Relaxed structures from a DFT study of Zn on Al's site in Al8SbAs7 (F-43m)

They can include metastable forms and reference structures, such as a clean host or a free molecule. Learned potentials proposed many of the starting structures, and made any amorphous part.

A periodic cell (Al31As28Sb4Zn, charge -1), relaxed in r2SCAN with forces of up to 0.16 eV/Å left:
64
Lattice="0 11.485 0 -11.485 0 0 0 0 11.485" pbc="T T T"
Sb -11.45 0.036 0.033
As -2.867 2.867 0.002
Sb -5.743 5.741 0.009
As -8.618 8.618 0.001
Al -4.315 1.428 1.429
Al -10.058 7.172 1.428
Zn -9.979 1.512 1.508
Al -7.259 4.228 1.472
Al -1.426 4.296 1.451
Al -4.247 7.24 1.494
Al -1.481 10.008 1.461
Al -7.19 10.06 1.452
As -2.865 0.006 2.864
As -5.749 2.865 2.868
As -0.005 2.864 2.856
As -8.622 5.738 2.868
As -2.877 5.739 2.869
As -11.481 8.622 2.862
As -5.747 8.61 2.871
As -8.624 11.481 2.854
Al -7.253 1.464 4.235
Al -10.022 4.234 4.235
Al -1.491 7.239 4.239
Al -4.246 9.994 4.24
Al -1.419 1.453 4.292
Al -4.319 4.305 4.305
Al -7.182 7.168 4.306
Al -10.034 10.067 4.29
Sb -5.736 0.002 5.747
As 0 0.001 5.732
As -8.619 2.867 5.736
As -2.875 2.869 5.734
As -5.746 5.74 5.741
Sb -11.483 5.75 5.748
As -8.617 8.613 5.734
As -2.872 8.612 5.742
Al -10.057 1.43 7.175
Al -4.243 1.499 7.242
Al -1.496 4.243 7.236
Al -7.182 4.303 7.17
Al -9.986 7.243 7.241
Al -4.313 7.173 7.173
Al -7.243 9.991 7.236
Al -1.43 10.054 7.166
As -8.619 0.001 8.617
As -5.751 2.868 8.612
As -0.002 2.867 8.618
As -8.617 5.735 8.611
As -2.875 5.743 8.613
As -5.743 8.61 8.613
As -0.01 8.615 8.611
As -2.871 11.475 8.61
Al -1.482 1.462 10.006
Al -4.252 4.241 9.994
Al -7.243 7.232 9.995
Al -10.021 10.004 10.007
Al -7.193 1.449 10.066
Al -10.037 4.293 10.064
Al -1.433 7.169 10.053
Al -4.318 10.053 10.053
As -8.632 2.857 11.483
As -0.004 5.734 11.482
As -2.874 8.613 11.474
As -5.753 11.482 11.483

A periodic cell (Al31As28Sb4Zn, charge +1), relaxed in r2SCAN with forces of up to 0.12 eV/Å left:
64
Lattice="0 11.485 0 -11.485 0 0 0 0 11.485" pbc="T T T"
Sb -11.483 0.002 0.024
As -2.89 2.884 0.014
As -8.601 8.594 0.013
Al -4.32 1.42 1.427
Al -1.445 4.331 1.444
Al -10.066 7.166 1.427
Al -7.155 10.04 1.443
Al -7.259 4.227 1.462
Al -4.238 7.248 1.494
Al -1.5 9.987 1.524
Zn -9.914 1.574 1.565
As -0.06 2.84 2.838
As -5.751 2.866 2.849
As -8.62 5.735 2.849
As -8.647 11.425 2.836
As -2.883 0.006 2.875
As -2.889 5.743 2.879
As -11.48 8.603 2.874
As -5.744 8.597 2.879
Al -7.263 1.502 4.21
Al -9.985 4.225 4.212
Al -1.443 1.429 4.313
Al -4.331 4.307 4.303
Al -7.179 7.156 4.303
Al -1.506 7.254 4.253
Al -10.057 10.043 4.313
Al -4.234 9.981 4.253
As -8.632 2.855 5.73
As -2.884 2.872 5.727
As -5.75 5.736 5.737
Sb -0.012 5.727 5.729
As -8.614 8.602 5.727
Sb -5.761 11.475 5.728
As -0.002 11.483 5.731
As -2.87 8.617 5.769
Al -10.065 1.421 7.168
Al -4.236 1.524 7.248
Al -1.508 4.241 7.241
Al -7.181 4.305 7.158
Al -9.962 7.25 7.248
Al -4.317 7.169 7.173
Al -7.245 9.979 7.242
Al -1.417 10.068 7.178
As -8.605 0.017 8.601
As -11.47 2.881 8.601
As -5.763 2.868 8.603
As -8.618 5.723 8.604
As -2.872 5.754 8.609
As -5.732 8.614 8.608
As -0.009 8.624 8.63
As -2.861 11.477 8.63
Al -1.476 1.556 10.014
Al -4.246 4.252 9.978
Al -7.232 7.238 9.978
Al -9.929 10.008 10.013
Al -7.178 1.441 10.062
Al -10.045 4.308 10.062
Al -1.431 7.168 10.063
Al -4.318 10.055 10.062
As -8.643 2.843 11.457
Sb -5.746 5.738 11.476
As -0.006 5.735 11.482
As -2.865 8.621 11.471
As -5.751 11.48 11.482

A periodic cell (Al31As28Sb4Zn, atomic moments summing to 0.5 μB), relaxed in r2SCAN:
64
Lattice="0 11.485 0 -11.485 0 0 0 0 11.485" pbc="T T T"
As -2.886 2.877 0.012
Sb -5.742 5.742 0.001
As -0.004 5.729 -0.001
As -8.602 8.592 0.01
Sb -11.482 11.481 0.011
Al -4.322 1.42 1.431
Al -1.442 4.315 1.448
Al -10.061 7.16 1.431
Al -7.168 10.04 1.444
Zn -9.941 1.554 1.536
Al -7.252 4.228 1.464
Al -4.25 7.235 1.494
Al -1.495 9.985 1.51
As -8.634 11.436 2.848
As -2.879 0.001 2.875
As -5.752 2.861 2.863
As -0.045 2.853 2.854
As -8.619 5.728 2.861
As -2.884 5.741 2.877
As -11.481 8.6 2.877
As -5.743 8.599 2.878
Al -7.258 1.474 4.224
Al -10.006 4.227 4.227
Al -1.437 1.434 4.309
Al -4.324 4.302 4.306
Al -7.18 7.155 4.305
Al -1.501 7.234 4.255
Al -10.048 10.044 4.309
Al -4.247 9.983 4.252
As -8.622 2.859 5.731
As -2.88 2.868 5.737
As -5.748 5.732 5.74
Sb -0.002 5.738 5.742
As -8.612 8.6 5.735
Sb -5.745 11.476 5.74
As -0.003 11.479 5.735
As -2.873 8.61 5.757
Al -10.058 1.42 7.167
Al -4.244 1.501 7.243
Al -1.499 4.244 7.235
Al -7.181 4.3 7.166
Al -9.978 7.238 7.243
Al -4.316 7.163 7.174
Al -7.238 9.981 7.234
Al -1.426 10.055 7.174
As -8.606 0.005 8.605
As -11.475 2.873 8.604
As -5.75 2.865 8.607
As -8.614 5.731 8.606
As -2.873 5.743 8.614
As -5.735 8.608 8.611
As -0.006 8.618 8.627
As -2.861 11.474 8.628
Al -1.484 1.528 10.008
Al -4.257 4.248 9.99
Al -7.23 7.225 9.986
Al -9.953 9.993 10.007
Al -7.18 1.439 10.059
Al -10.041 4.301 10.057
Al -1.431 7.162 10.061
Al -4.316 10.047 10.061
As -8.626 2.856 11.455
As -2.867 8.611 11.478
As -5.749 11.476 11.482

A periodic cell (Al31As28Sb4Zn, charge -1), relaxed in r2SCAN:
64
Lattice="0 11.485 0 -11.485 0 0 0 0 11.485" pbc="T T T"
As -2.869 2.869 0.002
As -8.614 8.615 0.002
Al -4.307 1.433 1.428
Al -1.433 4.315 1.427
Al -10.051 7.176 1.427
Al -7.167 10.052 1.427
Al -9.99 1.495 1.486
Al -7.231 4.254 1.487
Al -4.25 7.236 1.487
Al -1.494 9.989 1.489
As -2.871 0.008 2.865
As -5.735 2.87 2.862
As -0.003 2.873 2.866
As -2.868 5.741 2.871
As -8.614 5.751 2.863
As -11.475 8.611 2.865
As -5.744 8.615 2.872
As -8.613 11.48 2.865
Al -7.233 1.493 4.246
Al -9.989 4.253 4.246
Al -1.435 1.433 4.31
Al -4.332 4.324 4.318
Al -7.159 7.151 4.32
Al -1.501 7.255 4.26
Al -4.229 9.984 4.259
Al -10.053 10.05 4.311
As -11.483 0.004 5.739
Sb -5.743 0 5.739
As -8.612 2.872 5.743
As -2.868 2.879 5.734
Sb -11.483 5.74 5.739
As -5.734 5.747 5.737
As -8.605 8.616 5.733
As -2.87 8.614 5.74
Al -7.156 4.329 7.144
Al -1.444 10.039 7.147
Al -10.051 1.432 7.166
Al -4.247 1.494 7.23
Al -9.99 7.236 7.229
Zn -4.303 7.176 7.169
Al -1.498 4.26 7.254
Al -7.224 9.984 7.254
As -8.614 0.013 8.608
As -11.47 2.869 8.607
As -5.74 2.883 8.607
As -8.603 5.743 8.607
As -2.866 5.749 8.606
As -5.734 8.616 8.605
As -0.006 8.614 8.609
As -2.87 11.477 8.61
Al -7.166 1.438 10.043
Al -1.492 1.492 9.985
Al -10.048 4.318 10.045
Al -4.222 4.266 9.977
Al -1.442 7.15 10.037
Al -7.219 7.261 9.976
Al -9.992 9.992 9.985
Al -4.335 10.04 10.038
As -5.738 0.008 11.482
Sb 0.001 0.002 11.482
As -8.609 2.874 11.473
As -11.478 5.746 11.483
Sb -5.741 5.743 11.474
As -2.868 8.614 11.471

A periodic cell (Al63As56Sb8Zn, atomic moments summing to 0.5 μB), relaxed in r2SCAN:
128
Lattice="-11.485 0 11.485 0 11.485 11.485 -11.485 11.485 0" pbc="T T T"
As -2.878 2.88 0.007
As -8.6 8.61 0.016
As -2.882 0.013 2.889
As -5.734 2.876 2.876
As -0.046 2.853 2.853
As -2.875 5.745 2.874
As -8.608 5.75 2.875
As -11.469 8.609 2.884
As -5.739 8.612 2.877
As -8.62 11.456 2.862
Al -4.307 4.319 4.317
Al -7.168 7.18 4.317
Al -10.032 10.063 4.313
Al -12.919 12.934 4.322
As -2.874 2.879 5.75
Sb -11.481 5.744 5.746
As -5.735 5.75 5.748
As -14.358 8.611 5.748
As -8.608 8.613 5.745
Sb -17.224 11.487 5.745
As -11.487 11.483 5.74
As -8.621 14.345 5.733
As -8.608 2.876 5.75
Al -7.167 4.319 7.176
Al -9.986 7.244 7.237
Al -4.304 7.183 7.179
Al -7.234 9.996 7.237
Al -12.914 10.055 7.172
Al -10.058 12.915 7.169
Al -15.728 12.983 7.24
Al -12.976 15.74 7.242
As -8.596 0.012 8.604
As -11.479 2.879 8.607
As -5.734 2.878 8.608
As -14.357 5.749 8.612
As -8.611 5.746 8.608
As -2.862 5.76 8.621
As -17.22 8.611 8.612
As -11.491 8.613 8.614
As -5.732 8.619 8.619
As -14.356 11.477 8.614
As -8.615 11.492 8.613
As -11.479 14.356 8.614
As -5.751 14.358 8.611
As -8.61 17.218 8.614
Al -10.044 4.317 10.049
Al -7.24 7.243 9.989
Al -9.991 9.993 9.989
Al -18.644 12.932 10.048
Al -12.978 12.979 9.989
Al -15.722 15.737 9.989
Al -12.914 7.173 10.056
Al -15.797 10.056 10.056
Al -4.306 10.064 10.054
Al -7.174 12.918 10.052
Al -10.053 15.795 10.053
Al -12.905 18.668 10.061
As -8.631 2.851 11.436
Sb -11.472 0.026 11.494
Sb -17.223 5.745 11.489
As -11.485 5.739 11.484
Sb -5.74 5.745 11.479
As -14.354 8.614 11.48
As -8.615 8.617 11.492
As -2.851 8.636 11.486
As -17.228 11.485 11.484
Sb -11.481 11.488 11.487
As -5.74 11.487 11.484
As -14.351 14.356 11.489
As -8.611 14.358 11.481
As -11.482 17.228 11.486
Al -12.919 4.316 12.926
Al -10.058 7.172 12.912
Al -18.654 10.062 12.937
Al -7.175 10.058 12.915
Al -15.796 12.915 12.911
Al -4.312 12.922 12.918
Al -12.912 15.795 12.916
Al -10.051 18.659 12.918
Al -15.731 7.243 12.984
Al -12.978 9.993 12.978
Zn -21.405 13.035 13.049
Al -9.987 12.983 12.982
Al -18.742 15.707 12.962
Al -7.234 15.737 12.981
Al -15.725 18.729 12.992
Al -12.961 21.499 13.027
As -8.625 5.729 14.343
As -17.233 14.344 14.348
As -11.477 8.617 14.356
As -5.755 8.61 14.356
As -14.353 11.492 14.356
As -8.611 11.481 14.359
As -11.487 14.357 14.359
As -14.355 17.216 14.357
Al -12.977 7.241 15.731
Al -15.73 9.995 15.736
Al -18.737 12.95 15.716
Al -7.234 12.983 15.735
Al -21.492 15.707 15.71
Al -9.987 15.737 15.735
Al -12.979 18.72 15.735
Al -15.739 21.471 15.736
Al -10.054 10.057 15.796
Al -12.914 12.918 15.797
Al -15.805 15.788 15.789
Al -18.667 18.643 15.788
Sb -11.482 5.745 17.226
As -14.349 8.618 17.237
As -8.613 8.609 17.215
Sb -17.221 11.489 17.232
As -11.483 11.487 17.232
As -14.358 14.356 17.219
As -17.231 17.221 17.222
Al -18.665 15.788 18.648
Al -12.913 10.062 18.663
Al -10.05 12.922 18.659
Al -15.73 12.983 18.725
Al -12.983 15.736 18.717
Al -21.462 18.727 18.729
Al -15.799 18.656 18.655
Al -18.716 21.471 18.716
As -11.48 8.636 20.116
As -14.346 11.486 20.106
Al -12.974 13.002 21.482
Al -15.737 15.736 21.472
Al -18.717 18.72 21.475
Al -21.429 21.499 21.494

A periodic cell (Al63As56Sb8Zn, charge -1), relaxed in r2SCAN:
128
Lattice="-11.485 0 11.485 0 11.485 11.485 -11.485 11.485 0" pbc="T T T"
As -2.863 2.868 0.006
As -8.614 8.619 0.004
As -5.736 2.869 2.871
As -0.012 2.866 2.868
As -8.615 5.749 2.87
As -2.876 5.74 2.871
As -11.481 8.62 2.87
As -5.745 8.61 2.869
As -14.35 11.489 2.871
As -8.619 11.472 2.865
Al -4.308 4.314 4.313
Al -7.173 7.179 4.312
Al -10.03 10.067 4.295
Al -12.905 12.942 4.297
As -8.614 2.87 5.749
As -2.875 2.87 5.741
Sb -11.488 5.743 5.745
As -5.744 5.743 5.742
As -14.357 8.612 5.746
As -8.616 8.611 5.74
As -2.872 8.614 5.75
Sb -17.226 11.48 5.745
As -11.486 11.484 5.734
Sb -5.74 11.487 5.745
As -8.618 14.352 5.735
Sb -11.483 17.231 5.748
Al -7.173 4.314 7.177
Al -9.984 7.237 7.237
Al -4.312 7.175 7.174
Al -7.235 9.989 7.232
Al -12.911 10.058 7.167
Al -10.055 12.917 7.162
Al -15.733 12.984 7.237
Al -12.983 15.736 7.234
As -11.479 2.868 8.622
As -5.744 2.87 8.61
As -14.356 5.745 8.613
As -8.615 5.74 8.61
As -2.871 5.749 8.615
As -17.223 8.612 8.613
As -11.493 8.61 8.612
As -5.737 8.614 8.615
As -0.004 8.614 8.616
As -20.099 11.489 8.621
As -14.358 11.476 8.612
As -8.616 11.489 8.611
As -2.869 11.48 8.616
As -11.481 14.354 8.612
As -5.746 14.357 8.611
As -8.611 17.222 8.611
Al -7.235 7.233 9.988
Al -9.99 9.987 9.987
Al -7.172 12.916 10.049
Al -12.982 12.98 9.988
Al -15.737 15.735 9.988
Al -10.054 15.798 10.05
Al -10.027 4.296 10.066
Al -12.91 7.166 10.06
Al -15.803 10.059 10.059
Al -4.306 10.053 10.053
Al -18.673 12.942 10.065
Al -12.917 18.664 10.053
As -8.617 2.866 11.473
Sb -17.224 5.742 11.482
As -11.483 5.731 11.486
As -14.358 8.61 11.477
As -8.615 8.611 11.49
As -2.87 8.614 11.482
Sb -22.934 11.517 11.52
As -17.237 11.485 11.484
Sb -11.487 11.481 11.484
As -5.743 11.485 11.485
As -14.358 14.355 11.49
As -8.613 14.355 11.479
Sb -17.223 17.231 11.488
As -11.485 17.226 11.485
Al -12.904 4.297 12.943
Al -10.054 7.163 12.916
Al -18.674 10.066 12.94
Al -7.172 10.05 12.916
Al -15.808 12.916 12.916
Al -4.3 12.916 12.916
Al -18.738 15.717 12.949
Al -12.92 15.798 12.916
Al -10.055 18.671 12.915
Al -15.733 7.238 12.985
Al -12.983 9.987 12.98
Zn -21.458 12.997 12.996
Al -9.991 12.979 12.979
Al -7.235 15.736 12.98
Al -15.73 18.725 12.974
Al -12.959 21.497 12.953
As -11.481 8.61 14.356
As -14.359 11.489 14.355
As -8.614 11.478 14.357
As -17.236 14.351 14.352
As -11.491 14.355 14.357
As -20.103 17.218 14.353
As -14.36 17.221 14.359
As -17.232 20.094 14.359
Al -12.983 7.234 15.736
Al -15.738 9.988 15.735
Al -18.74 12.949 15.715
Al -7.235 12.98 15.735
Al -21.507 15.717 15.718
Al -9.99 15.736 15.735
Al -12.975 18.726 15.726
Al -15.728 21.48 15.726
Al -10.055 10.05 15.799
Al -12.92 12.916 15.799
Al -15.806 15.787 15.788
Al -18.668 18.649 15.788
As -11.485 11.484 17.228
As -14.359 14.357 17.224
As -17.229 17.224 17.226
As -20.096 20.094 17.224
Al -18.667 15.788 18.65
Al -12.918 10.053 18.664
Al -10.054 12.916 18.67
Al -15.73 12.971 18.725
Al -12.973 15.725 18.728
Al -21.481 18.725 18.726
Al -15.796 18.657 18.658
Al -18.728 21.48 18.727
Al -12.958 12.951 21.498
Al -15.726 15.725 21.48
Al -18.727 18.726 21.48
Al -21.502 21.496 21.496

A periodic cell (Al31As28Sb4Zn, charge -1), relaxed in HSE06:
64
Lattice="0 11.485 0 -11.485 0 0 0 0 11.485" pbc="T T T"
Sb -11.463 0.022 0.015
As -2.872 2.869 0.003
Sb -5.742 5.744 0.003
As -8.616 8.614 0.003
Al -4.316 1.429 1.431
Al -10.058 7.171 1.43
Zn -9.977 1.51 1.51
Al -7.256 4.231 1.47
Al -1.428 4.298 1.453
Al -4.248 7.238 1.495
Al -1.482 10.003 1.465
Al -7.189 10.059 1.453
As -2.868 0.005 2.866
As -5.747 2.868 2.868
As -0.018 2.876 2.872
As -8.618 5.74 2.869
As -2.877 5.739 2.87
As -11.481 8.618 2.866
As -5.747 8.609 2.869
As -8.611 11.469 2.871
Al -7.251 1.468 4.237
Al -10.018 4.236 4.237
Al -1.494 7.238 4.242
Al -4.248 9.992 4.242
Al -1.427 1.455 4.296
Al -4.318 4.305 4.305
Al -7.181 7.169 4.305
Al -10.031 10.06 4.295
Sb -5.737 0.001 5.748
As -0.002 0 5.727
As -8.618 2.867 5.74
As -2.878 2.873 5.737
As -5.748 5.739 5.738
Sb 0 5.749 5.748
As -8.614 8.608 5.737
As -2.872 8.614 5.747
Al -10.059 1.427 7.171
Al -4.247 1.498 7.24
Al -1.496 4.243 7.238
Al -7.182 4.304 7.17
Al -9.987 7.239 7.241
Al -4.315 7.171 7.17
Al -7.243 9.99 7.238
Al -1.429 10.057 7.168
As -8.617 0.004 8.615
As -11.481 2.869 8.614
As -5.751 2.869 8.609
As -8.617 5.735 8.609
As -2.876 5.748 8.612
As -5.738 8.61 8.612
As -0.01 8.611 8.608
As -2.875 11.476 8.608
Al -1.487 1.47 10
Al -4.252 4.242 9.991
Al -7.244 7.234 9.991
Al -10.015 9.999 10.001
Al -7.19 1.448 10.063
Al -10.037 4.296 10.063
Al -1.433 7.17 10.054
Al -4.317 10.053 10.054
As -8.617 2.869 11.467
As -0.005 5.736 11.483
As -2.876 8.611 11.474
As -5.75 11.482 11.484

A periodic cell (Al31As28Sb4Zn, net moment 1 μB), relaxed in HSE06 with forces of up to 0.20 eV/Å left:
64
Lattice="0 11.485 0 -11.485 0 0 0 0 11.485" pbc="T T T"
As -2.88 2.879 0.009
As -8.602 8.601 0.003
Al -4.32 1.421 1.426
Al -1.446 4.319 1.444
Al -10.066 7.17 1.425
Al -7.17 10.039 1.443
Al -7.261 4.229 1.457
Al -4.253 7.236 1.499
Al -1.497 9.987 1.509
Zn -9.906 1.584 1.566
As -2.878 0.002 2.873
As -5.757 2.86 2.854
As -0.059 2.853 2.85
As -8.631 5.731 2.855
As -2.886 5.741 2.877
As -5.748 8.602 2.88
As -0.003 8.603 2.877
As -8.634 11.43 2.851
Al -7.259 1.471 4.223
Al -10.022 4.229 4.223
Al -1.444 1.436 4.309
Al -4.33 4.301 4.301
Al -7.189 7.156 4.302
Al -1.507 7.235 4.256
Al -10.053 10.043 4.308
Al -4.25 9.983 4.251
Sb -5.741 0.001 5.741
As -8.635 2.856 5.723
As -2.883 2.873 5.733
As -5.748 5.74 5.739
Sb -0.005 5.742 5.742
As -8.616 8.605 5.733
As -0.005 11.482 5.731
As -2.866 8.624 5.762
Al -10.065 1.422 7.169
Al -4.25 1.51 7.24
Al -1.504 4.248 7.233
Al -7.189 4.3 7.153
Al -9.981 7.235 7.237
Al -4.312 7.175 7.175
Al -7.238 9.985 7.231
Al -1.422 10.065 7.183
As -8.61 0.006 8.606
As -2.866 0 8.623
As -11.477 2.88 8.606
As -5.754 2.878 8.601
As -8.612 5.733 8.6
As -2.868 5.756 8.615
As -5.731 8.62 8.614
As 0.001 8.622 8.622
Al -7.178 1.444 10.046
Al -1.487 1.534 10.001
Al -4.252 4.249 9.981
Al -10.044 4.312 10.049
Al -7.232 7.229 9.979
Al -9.958 10.003 10.01
Al -1.429 7.179 10.06
Al -4.31 10.058 10.063
As -8.627 2.861 11.435
Sb -0.024 0.007 11.483
Sb -5.74 5.741 11.481
As -0.008 5.736 11.481
As -2.873 8.614 11.482
As -5.755 11.481 11.48

A periodic cell (Al31As28Sb4Zn, charge +1), relaxed in HSE06 with forces of up to 0.14 eV/Å left:
64
Lattice="0 11.485 0 -11.485 0 0 0 0 11.485" pbc="T T T"
As -2.897 2.889 0.016
As -8.597 8.589 0.016
Al -4.324 1.421 1.428
Al -1.453 4.339 1.439
Al -10.065 7.162 1.428
Al -7.147 10.033 1.439
Al -7.251 4.236 1.461
Al -4.242 7.244 1.495
Al -1.513 9.973 1.54
Zn -9.901 1.586 1.572
As -0.081 2.85 2.846
As -8.637 11.405 2.846
As -2.888 0.009 2.879
As -5.751 2.868 2.852
As -8.618 5.736 2.852
As -2.891 5.744 2.88
As -11.477 8.598 2.879
As -5.742 8.595 2.88
Al -7.257 1.502 4.216
Al -9.985 4.23 4.216
Al -1.45 1.427 4.322
Al -4.331 4.31 4.305
Al -7.176 7.156 4.305
Al -1.509 7.249 4.253
Al -10.06 10.036 4.322
Al -4.238 9.978 4.253
As -0.002 -0.001 5.735
As -8.628 2.858 5.728
As -2.886 2.875 5.731
As -5.749 5.737 5.739
Sb -0.016 5.733 5.731
As -8.611 8.599 5.731
Sb -5.754 11.47 5.731
As -2.873 8.614 5.766
Al -10.062 1.424 7.165
Al -4.238 1.522 7.248
Al -1.507 4.245 7.24
Al -7.178 4.307 7.159
Al -9.964 7.248 7.248
Al -4.318 7.168 7.173
Al -7.242 9.979 7.239
Al -1.422 10.065 7.171
As -8.602 0.018 8.597
As -11.468 2.884 8.597
As -5.756 2.872 8.601
As -8.613 5.73 8.601
As -2.873 5.755 8.608
As -5.732 8.613 8.608
As -0.016 8.627 8.632
As -2.86 11.47 8.632
Al -1.489 1.576 10.004
Al -4.252 4.258 9.98
Al -7.228 7.234 9.98
Al -9.91 9.996 10.004
Al -7.171 1.443 10.053
Al -10.043 4.315 10.053
Al -1.433 7.164 10.064
Al -4.322 10.053 10.064
As -8.628 2.859 11.439
Sb -5.741 5.746 11.478
As -0.004 5.736 11.48
As -2.867 8.618 11.469
As -5.75 11.483 11.48
Sb -0.026 11.458 11.483

A periodic cell (Al31As28Sb4Zn, charge -1), relaxed in DD-RSH-CAM with forces of up to 0.11 eV/Å left:
64
Lattice="0 11.485 0 -11.485 0 0 0 0 11.485" pbc="T T T"
Sb -11.471 0.014 0.005
As -2.872 2.869 0.002
Sb -5.741 5.746 0.002
As -8.616 8.613 0.003
Al -4.316 1.429 1.431
Al -10.058 7.17 1.431
Zn -9.974 1.514 1.515
Al -7.253 4.234 1.47
Al -1.433 4.302 1.452
Al -4.248 7.238 1.494
Al -1.486 10 1.465
Al -7.184 10.054 1.452
As -2.868 0.004 2.866
As -5.747 2.868 2.868
As -0.029 2.886 2.882
As -8.618 5.74 2.869
As -2.879 5.741 2.872
As -11.481 8.618 2.866
As -5.745 8.607 2.871
As -8.6 11.457 2.881
Al -7.247 1.467 4.241
Al -10.018 4.24 4.241
Al -1.495 7.239 4.242
Al -4.247 9.991 4.243
Al -1.431 1.454 4.3
Al -4.319 4.305 4.305
Al -7.181 7.168 4.306
Al -10.032 10.056 4.3
Sb -5.736 -0.001 5.75
As -0.002 0 5.728
As -8.618 2.868 5.74
As -2.88 2.874 5.739
As -5.747 5.739 5.739
Sb -0.002 5.751 5.75
As -8.612 8.606 5.738
As -2.872 8.614 5.747
Al -10.059 1.427 7.171
Al -4.247 1.499 7.24
Al -1.497 4.244 7.238
Al -7.182 4.304 7.169
Al -9.987 7.239 7.241
Al -4.315 7.171 7.17
Al -7.243 9.989 7.238
Al -1.43 10.056 7.168
As -8.617 0.004 8.614
As -11.482 2.869 8.614
As -5.749 2.871 8.607
As -8.615 5.736 8.607
As -2.876 5.748 8.612
As -5.738 8.61 8.611
As -0.011 8.609 8.607
As -2.877 11.475 8.606
Al -1.491 1.47 9.996
Al -4.252 4.243 9.991
Al -7.243 7.234 9.99
Al -10.015 9.995 9.997
Al -7.186 1.448 10.059
Al -10.038 4.3 10.058
Al -1.434 7.17 10.054
Al -4.317 10.052 10.053
As -8.608 2.878 11.455
As -0.005 5.736 11.483
As -2.878 8.609 11.473
As -5.75 11.482 11.483

A periodic cell (Al31As28Sb4Zn, net moment 1 μB), relaxed in DD-RSH-CAM:
64
Lattice="0 11.485 0 -11.485 0 0 0 0 11.485" pbc="T T T"
As -2.891 2.886 0.007
Sb -5.743 5.749 0.001
As -8.604 8.599 0.011
Al -4.325 1.426 1.428
Al -1.452 4.324 1.442
Al -10.062 7.161 1.429
Al -7.164 10.037 1.443
Al -7.254 4.233 1.454
Al -4.25 7.237 1.491
Al -1.503 9.987 1.518
Zn -9.913 1.576 1.56
As -2.887 0.006 2.876
As -5.758 2.865 2.858
As -0.073 2.868 2.864
As -8.621 5.729 2.858
As -2.889 5.745 2.876
As -11.48 8.605 2.874
As -5.742 8.599 2.874
As -8.622 11.414 2.862
Al -7.258 1.469 4.223
Al -10.016 4.23 4.224
Al -1.448 1.436 4.314
Al -4.33 4.304 4.302
Al -7.184 7.158 4.301
Al -1.503 7.237 4.25
Al -10.051 10.04 4.315
Al -4.253 9.983 4.253
As -0.005 -0.001 5.734
As -8.625 2.861 5.725
As -2.887 2.873 5.735
As -5.751 5.737 5.736
Sb -0.003 5.746 5.741
As -8.614 8.601 5.735
Sb -5.746 11.483 5.741
As -2.872 8.614 5.756
Al -10.061 1.427 7.163
Al -4.247 1.503 7.241
Al -7.185 4.303 7.16
Al -1.504 4.25 7.23
Al -9.984 7.243 7.243
Al -4.318 7.17 7.172
Al -7.239 9.983 7.231
Al -1.427 10.06 7.175
As -8.605 0.013 8.599
As -11.478 2.882 8.6
As -5.749 2.872 8.599
As -8.614 5.739 8.599
As -2.874 5.752 8.611
As -5.735 8.614 8.612
As -0.009 8.627 8.629
As -2.861 11.481 8.628
Al -7.174 1.445 10.047
Al -1.488 1.539 10.005
Al -10.043 4.314 10.046
Al -4.264 4.257 9.985
Al -7.234 7.228 9.984
Al -9.945 9.998 10.001
Al -1.434 7.171 10.06
Al -4.317 10.055 10.06
As -8.615 2.874 11.425
As -0.006 5.735 11.48
As -2.869 8.619 11.477
As -5.751 11.483 11.481
Sb -0.018 11.463 11.478

A periodic cell (Al31As28Sb4Zn, charge +1), relaxed in DD-RSH-CAM with forces of up to 0.14 eV/Å left:
64
Lattice="0 11.485 0 -11.485 0 0 0 0 11.485" pbc="T T T"
As -2.897 2.889 0.016
As -8.597 8.588 0.016
Al -4.324 1.421 1.428
Al -1.457 4.342 1.44
Al -10.065 7.162 1.428
Al -7.144 10.029 1.439
Al -7.249 4.238 1.459
Al -4.241 7.245 1.496
Al -1.515 9.971 1.539
Zn -9.899 1.588 1.575
As -2.888 0.009 2.879
As -5.75 2.868 2.852
As -0.092 2.862 2.858
As -8.618 5.736 2.852
As -2.893 5.746 2.882
As -11.477 8.598 2.878
As -5.74 8.593 2.882
As -8.625 11.394 2.858
Al -7.253 1.502 4.22
Al -9.985 4.234 4.22
Al -1.454 1.427 4.326
Al -4.332 4.31 4.305
Al -7.176 7.154 4.305
Al -1.509 7.251 4.253
Al -10.06 10.032 4.326
Al -4.236 9.977 4.253
As -8.628 2.858 5.729
As -2.888 2.877 5.731
As -5.749 5.738 5.74
Sb -0.018 5.734 5.733
As -8.609 8.598 5.731
Sb -5.752 11.468 5.732
As -0.003 11.484 5.736
As -2.873 8.614 5.767
Al -10.063 1.424 7.165
Al -4.236 1.523 7.249
Al -1.508 4.245 7.241
Al -7.178 4.308 7.158
Al -9.963 7.25 7.249
Al -4.318 7.168 7.173
Al -7.242 9.978 7.24
Al -1.422 10.065 7.171
As -8.601 0.018 8.596
As -11.468 2.885 8.597
As -5.755 2.873 8.599
As -8.612 5.731 8.598
As -2.873 5.755 8.608
As -5.731 8.613 8.608
As -0.018 8.625 8.63
As -2.862 11.468 8.63
Al -7.168 1.442 10.05
Al -1.492 1.576 10.001
Al -10.044 4.318 10.049
Al -4.25 4.258 9.979
Al -7.228 7.236 9.979
Al -9.91 9.993 10
Al -1.433 7.164 10.063
Al -4.322 10.053 10.063
As -8.619 2.868 11.427
Sb -5.74 5.747 11.476
As -0.004 5.736 11.48
As -2.869 8.617 11.467
Sb -0.037 11.448 11.471
As -5.75 11.482 11.479
